When MoF$_6$ on Al-precovered Mo(321) (5.4 Al/nm²) (1.11 nm² cell) is calculated with rev-vdW-DF2, the shortest bond between an Mo atom of the adsorbate and an Mo atom of the surface is 2.84 Å, the closest Mo(ads)–Al(surf) contact is 3.10 Å, the closest F(ads)–Mo(surf) contact is 2.13 Å, the closest F(ads)–Al(surf) contact is 1.77 Å and the r$_{max}$(Mo–F), adsorbate-internal bonds is 2.21 Å.